crystal, symmetry, system, method, remark, result
hexagonal InAuNi2, P6mm, -, PBEsol, -, density of electronic states g(E) within roughly 0.4 eV on either side of the Fermi level 0.826 states/eV per atom; Voigt–Reuss–Hill shear modulus 40.37 GPa; Young's modulus E in the Hill approximation 109.6 GPa; c11 165.3 GPa; c12 95.85 GPa; c13 103.2 GPa
monoclinic SnTiHf2S4Se4, C2/m, -, PET-MAD-S 1.6 (machine-learned potential), doubtful: it includes the strain energy of another functional's geometry, formation energy from the elements -1.30 eV per atom
orthorhombic GaRuSr4O8, Cmmm, -, LDA, "not the ground state; doubtful: the moment doesn't fit the electron count, so bands are partly filled on this k-mesh", largest on-site spin moment 1.751 Bohr magnetons
(0 1 0)-oriented monoclinic Ga4Ni2Ca3 surface, C2/m, 6.4-Å-thick slab, r2SCAN, -, density of electronic states g(E) within roughly 0.2 eV on either side of the Fermi level 0.659 states/eV per atom